Task: estimate the HSE06 on r2SCAN+rVV10 geometries result for charge-compensated Co-doped HfO₂, space group Pbcn (No. 60), 3.12% cation-site doping, 1.56% of O sites vacant (fully relaxed, single Hf₃₁CoO₆₃ SQS) (remark: not checked against measurements).
Answer: computed electronic band gap (counting any defect levels) 4.07 eV